DFT results

[r²SCAN+rVV10 shifted to the HSE06 gap] monoclinic CsNa₂TlI₄ (P2/m, No. 10): refractive index at 589 nm (at 4° from a) = 2.00, refractive index at 589 nm (along b) = 2.01, refractive index at 589 nm (nearly perpendicular to the ab plane) = 2.08
[r²SCAN+rVV10] CsTbHgSe3 (Cmcm): volume = 30.9 Å³/atom